crystal, symmetry, theory, result
LaTaNi2Si2, P-6m2, DFT-r2SCAN, net magnetic moment μ 0.00 μB/atom
Zr4N5, R-3m, DFT-r2SCAN, formation energy per atom -1.76 eV/atom
CsAg2VSe2S2, P2, G₀W₀@r2SCAN (with r2SCAN's spin-orbit coupling added), "computed minimum direct band gap (G0W0+SOC) 2.18 eV; computed direct QP gap minus fundamental QP gap (G_0W_0, SOC included) 0.25 eV"
SrBe2P2, I4/mmm, r2SCAN+rVV10, net magnetic moment μ 0.00 μB/atom